Simulation summary

Calculations on GaNb3O9 in Pmc21, #26 with r2SCAN, of the electrons alone, at long wavelengths yield a birefringence of 0.183 and a refractive index of 2.261.